Simulation summary

[r²SCAN+rVV10 on rev-vdW-DF2 geometries] bare tetragonal SrTiO3(001), SrO-ended, ordered monolayer of the thiol C18H38S (R-SH → RS* + H*, R = octadecyl, H* on a surface anion), 4.95 molecules per nm², 3 per cell (remark: this kind of calculation missed its lab check; such changes were mostly too negative; protons moved, so the layer isn't quite the equation's product): change in work function after coating, taken as the vacuum-level step with band bending neglected = 2.05 eV
[optB88-vdW on rev-vdW-DF2 geometries] clean hexagonal La2O3(0001) slab, ordered monolayer of the carboxylic acid C11H5F17O2 (R-COOH → RCOO* + H*, R = 1H,1H,2H,2H-perfluorodecyl, H* on a surface anion), 2.99 molecules per nm², 2 per cell (remark: this kind of calculation missed its lab check; such changes were mostly too negative; includes a rearrangement of the surface): change in work function after coating, taken as the vacuum-level step with band bending neglected = -0.03 eV
[rev-vdW-DF2] pristine Ir(111), ordered monolayer of the thiol C12H23F3S (R-SH → RS* + ½ H2, R = 12,12,12-trifluorododecyl), 3.14 molecules per nm², 1 per cell (remark: this kind of calculation missed its lab check; such changes were mostly too negative): WF shift vs. uncoated substrate = -0.67 eV
[r²SCAN+rVV10 on rev-vdW-DF2 geometries] uncoated GaN(10-10) substrate, ordered monolayer of the sulfonic acid C12H26O3S (R-SO3H → RSO3* + H*, R = dodecyl, H* on a surface anion), 4.06 molecules per nm², 2 per cell (remark: this kind of calculation missed its lab check; such changes were mostly too negative): change in work function after coating, taken as the vacuum-level step with band bending neglected = -0.02 eV
[BEEF-vdW on rev-vdW-DF2 geometries] uncoated RuO2(110) substrate, ordered monolayer of the thiol C4H10S (R-SH → RS* + H*, R = butyl, H* on a surface anion), 5.1 molecules per nm², 2 per cell (remark: this kind of calculation missed its lab check; r2SCAN+rVV10's magnetism here may be an artefact; such changes were mostly too negative; without spin, though the layer may be magnetic): WF shift vs. uncoated substrate = -2.15 eV
[rev-vdW-DF2] bare TiC(100), ordered monolayer of the phosphonic acid C12H27O3P (R-PO(OH)2 → RPO3H* + ½ H2, R = dodecyl), 3.57 molecules per nm², 1 per cell (remark: this kind of calculation missed its lab check; such changes were mostly too negative): WF shift vs. uncoated substrate = -0.16 eV
[BEEF-vdW on rev-vdW-DF2 geometries] bare CoSi2(111), ending in a Si-Co-Si trilayer, ordered monolayer of the amine C12H27N (R-NH2 → RNH2*, R = dodecyl), 5.47 molecules per nm², 2 per cell (remark: this kind of calculation missed its lab check; such changes were mostly too negative; not every molecule is bonded to the surface): WF shift vs. uncoated substrate = -2.70 eV
[rev-vdW-DF2] bare (001) face of tetragonal W2N adopting the β-Mo2N structure, ordered monolayer of the amine C8H19N (R-NH2 → RNH2*, R = octyl), 3.64 molecules per nm², 2 per cell (remark: this kind of calculation missed its lab check; such changes were mostly too negative): WF shift vs. uncoated substrate = -2.23 eV
[BEEF-vdW on rev-vdW-DF2 geometries] bare Al(111), ordered monolayer of the thiol C8H18S (R-SH → RS* + ½ H2, R = octyl), 4.84 molecules per nm², 1 per cell (remark: this kind of calculation missed its lab check; such changes were mostly too negative; a thicker slab binds a little more weakly): WF shift vs. uncoated substrate = -0.79 eV
[r²SCAN+rVV10 on rev-vdW-DF2 geometries] bare TiN(100), ordered monolayer of the sulfonic acid C18H38O3S (R-SO3H → RSO3* + ½ H2, R = octadecyl), 3.2 molecules per nm², 2 per cell (remark: this kind of calculation missed its lab check; such changes were mostly too negative): WF shift vs. uncoated substrate = 0.67 eV
[BEEF-vdW on rev-vdW-DF2 geometries] bare Ta(110), ordered monolayer of the sulfonic acid C4H10O3S (R-SO3H → RSO3* + ½ H2, R = butyl), 5.21 molecules per nm², 2 per cell (remark: this kind of calculation missed its lab check; such changes were mostly too negative): WF shift vs. uncoated substrate = -2.59 eV
[BEEF-vdW on rev-vdW-DF2 geometries] bare Re(0001), ordered monolayer of the thiol C6H6S (R-SH → RS* + ½ H2, R = phenyl), 3.81 molecules per nm², 2 per cell (remark: this kind of calculation missed its lab check; such changes were mostly too negative; a ring has leant over, and binds through its carbons): WF shift vs. uncoated substrate = -1.51 eV
[rev-vdW-DF2] pristine Pt(111), ordered monolayer of the carboxylic acid C3H6O2 (R-COOH → RCOO* + ½ H2, R = ethyl), 3.75 molecules per nm², 1 per cell (remark: this kind of calculation missed its lab check; such changes were mostly too negative): WF shift vs. uncoated substrate = -1.92 eV
[BEEF-vdW on rev-vdW-DF2 geometries] pristine Cu(100), ordered monolayer of the alcohol C4H10O (R-OH → RO* + ½ H2, R = butyl), 3.94 molecules per nm², 1 per cell (remark: this kind of calculation missed its lab check; such changes were mostly too negative): WF shift vs. uncoated substrate = -1.19 eV
[rev-vdW-DF2] H-terminated Si(111) (one H per surface Si atom), ordered monolayer of the alkene C9H10 (Si-H* + R-CH=CH2 → Si-CH2CH2R*, R = benzyl), 3.91 molecules per nm², 2 per cell (remark: this kind of calculation missed its lab check; such changes were mostly too negative): change in work function after coating, taken as the vacuum-level step with band bending neglected = -0.65 eV
[BEEF-vdW on rev-vdW-DF2 geometries] uncoated ZrN(100) substrate, ordered monolayer of the carboxylic acid C11H5F17O2 (R-COOH → RCOO* + ½ H2, R = 1H,1H,2H,2H-perfluorodecyl), 3.18 molecules per nm², 2 per cell (remark: this kind of calculation missed its lab check; such changes were mostly too negative): WF shift vs. uncoated substrate = 1.24 eV
[r²SCAN+rVV10 on rev-vdW-DF2 geometries] bare Ni(111), ordered monolayer of the thiol C11H24S (R-SH → RS* + ½ H2, R = undecyl), 5.5 molecules per nm², 2 per cell (remark: this kind of calculation missed its lab check; such changes were mostly too negative): WF shift vs. uncoated substrate = -1.73 eV
[BEEF-vdW on rev-vdW-DF2 geometries] pristine Ti(0001), ordered monolayer of the phosphonic acid C4H11O3P (R-PO(OH)2 → RPO3H* + ½ H2, R = butyl), 4.49 molecules per nm², 1 per cell (remark: this kind of calculation missed its lab check; r2SCAN+rVV10's magnetism here may be an artefact; such changes were mostly too negative; without spin, though the layer may be magnetic): WF shift vs. uncoated substrate = -2.11 eV
[optB88-vdW on rev-vdW-DF2 geometries] bare TiO2(110) in the rutile structure, ordered monolayer of the thiol C6H6S (R-SH → RS* + H*, R = phenyl, H* on a surface anion), 2.61 molecules per nm², 1 per cell (remark: this kind of calculation missed its lab check; sensitive to the slab's thickness; such changes were mostly too negative): change in work function after coating, taken as the vacuum-level step with band bending neglected = -0.56 eV
[r²SCAN+rVV10 on rev-vdW-DF2 geometries] pristine Mo(110), ordered monolayer of the alcohol C4H10O (R-OH → RO* + ½ H2, R = butyl), 4.77 molecules per nm², 1 per cell (remark: this kind of calculation missed its lab check; such changes were mostly too negative): WF shift vs. uncoated substrate = -2.19 eV
[r²SCAN+rVV10 on rev-vdW-DF2 geometries] pristine Ag(111), ordered monolayer of the thiol C11H25NS (R-SH → RS* + ½ H2, R = 11-aminoundecyl), 4.63 molecules per nm², 1 per cell (remark: this kind of calculation missed its lab check; without the metal adatoms that real thiolates bind; such changes were mostly too negative): WF shift vs. uncoated substrate = -0.98 eV
[rev-vdW-DF2] pristine Rh(111), ordered monolayer of the thiol C7H8S (R-SH → RS* + ½ H2, R = benzyl), 4.6 molecules per nm², 2 per cell (remark: this kind of calculation missed its lab check; such changes were mostly too negative): WF shift vs. uncoated substrate = -1.63 eV
[optB88-vdW on rev-vdW-DF2 geometries] pristine Au(111), ordered monolayer of the sulfonic acid C18H38O3S (R-SO3H → RSO3* + ½ H2, R = octadecyl), 4.58 molecules per nm², 1 per cell (remark: this kind of calculation missed its lab check; such changes were mostly too negative; noisy by about 0.05 eV; without the herringbone reconstruction): WF shift vs. uncoated substrate = -1.39 eV
[optB88-vdW on rev-vdW-DF2 geometries] pristine Ru(0001), ordered monolayer of the phosphonic acid C18H39O3P (R-PO(OH)2 → RPO3* + H2, R = octadecyl), 3.17 molecules per nm², 1 per cell (remark: this kind of calculation missed its lab check; such changes were mostly too negative; noisy by about 0.05 eV): WF shift vs. uncoated substrate = -0.98 eV